formula; space group; functional; hole mass (harmonic mean over directions) [m_e]
TiSi2O6; C2; r²SCAN; 2.707